Computed values

We ran r2SCAN + T-matrix and Boltzmann transport on a substitutional N impurity at the Sb site (N_Sb) in zinc-blende AlSb (charge state -1, 1 unpaired electron, free-carrier scattering neglected, defect concentration 1 × 10²⁰ cm⁻³) (remark: this method missed its lab check on dopants that give free carriers; the defect's scattering is probably a little low; leaves out scattering by the defect's spin or reorientation) and found that its lattice thermal conductivity at 300 K (free paths limited by boundaries to 20 nm) is 3.94 W/(m K), its lattice thermal conductivity at 300 K (free paths limited by boundaries to 100 nm) is 7.77 W/(m K) and its lattice thermal conductivity at 300 K (free paths limited by boundaries to 1000 nm) is 14.4 W/(m K).
When Sr on Zn's site in ZnInGaO4 (R3m) (ordered model, neutral, 1e20 defects/cm³, averaged over directions) is calculated with PBEsol (partly with r2SCAN force constants) + T-matrix and Boltzmann transport (remark: the same calculation in r2SCAN missed its lab check; the real, disordered material conducts heat much less well), the lattice thermal conductivity at 300 K (free paths limited by boundaries to 20 nm) is 4.67 W/(m K), the lattice thermal conductivity at 300 K (free paths limited by boundaries to 100 nm) is 7.23 W/(m K) and the lattice thermal conductivity at 300 K (free paths limited by boundaries to 1000 nm) is 10.7 W/(m K).
We ran PBEsol (partly with r2SCAN force constants) + T-matrix and Boltzmann transport on a substitutional H impurity at the Sb site (H_Sb) in zinc-blende GaSb (charge state 0, off-center H resembling a vacancy-interstitial pair, defect density 1e20 cm⁻³) (remark: the same calculation in r2SCAN missed its lab check; from a small supercell, whose images affect the defect strongly; the host's gap nearly or wholly closes in this functional; rough, as an atom is too loosely held to be harmonic) and found that its lattice thermal conductivity at 300 K (free paths limited by boundaries to 20 nm) is 2.33 W/(m K), its lattice thermal conductivity at 300 K (free paths limited by boundaries to 100 nm) is 3.37 W/(m K) and its lattice thermal conductivity at 300 K (free paths limited by boundaries to 1000 nm) is 4.55 W/(m K).
We ran HSE06 (partly with r2SCAN force constants) + T-matrix and Boltzmann transport on a substitutional C impurity at the Zn site (C_Zn) in ZnTe (F-43m) (zero net charge) (remark: the same calculation in r2SCAN missed its lab check; from a small supercell, whose images affect the defect strongly) and found that its lattice thermal conductivity at 300 K (1e17 defects/cm³) is 17.9 W/(m K), its lattice thermal conductivity at 300 K (1e18 defects/cm³) is 17.7 W/(m K), its lattice thermal conductivity at 300 K (1e19 defects/cm³) is 15.8 W/(m K), its lattice thermal conductivity at 300 K (1e20 defects/cm³) is 9.44 W/(m K) and its lattice thermal conductivity at 300 K (1e21 defects/cm³) is 3.35 W/(m K).
We ran PBEsol (partly with r2SCAN force constants) + T-matrix and Boltzmann transport on interstitial Pt in beta-Si3N4 (P63/m) (neutral, 1e20 defects/cm³, averaged over directions) (remark: the same calculation in r2SCAN missed its lab check; may not be converged in the phonon mesh; the change in the bonds probably reaches beyond the atoms calculated; this method makes the pure crystal's conductivity far too high) and found that its lattice thermal conductivity at 300 K (free paths limited by boundaries to 20 nm) is 18.9 W/(m K), its lattice thermal conductivity at 300 K (free paths limited by boundaries to 100 nm) is 39.8 W/(m K) and its lattice thermal conductivity at 300 K (free paths limited by boundaries to 1000 nm) is 65.4 W/(m K).
When a substitutional Hf impurity at the In site (Hf_In) in w-InN (direction-averaged, q = +1, n_def = 1e20 cm⁻³, carrier-phonon scattering not included) is calculated with r2SCAN + T-matrix and Boltzmann transport (remark: this method missed its lab check on dopants that give free carriers; the defect's scattering is probably a little low), the lattice thermal conductivity at 300 K (with only the defect's force-constant change) is 88.9 W/(m K).
We ran HSE06 (partly with r2SCAN force constants) + T-matrix and Boltzmann transport on a B interstitial (Bᵢ) in wurtzite ZnO (direction-averaged, q = +3, n_def = 1e20 cm⁻³, carrier-phonon scattering not included) (remark: the same calculation in r2SCAN missed its lab check on dopants that give free carriers; the defect's scattering is probably a little low; rough, as an atom is too loosely held to be harmonic) and found that its lattice thermal conductivity at 300 K (free paths limited by boundaries to 20 nm) is 7.15 W/(m K), its lattice thermal conductivity at 300 K (free paths limited by boundaries to 100 nm) is 10.6 W/(m K) and its lattice thermal conductivity at 300 K (free paths limited by boundaries to 1000 nm) is 13.6 W/(m K).
We ran r2SCAN + T-matrix and Boltzmann transport on a substitutional Li impurity at the In site (Li_In) in bixbyite In₂O₃ (Ia-3) (C2-symmetry In site, charge +1, N↑ − N↓ = 1, free carriers not scattering phonons, 1e20 cm⁻³ defects) (remark: this method missed its lab check on dopants that give free carriers; leaves out scattering by the defect's spin or reorientation; rough, as an atom is too loosely held to be harmonic) and found that its lattice thermal conductivity at 300 K (with only the defect's mass change) is 12.8 W/(m K).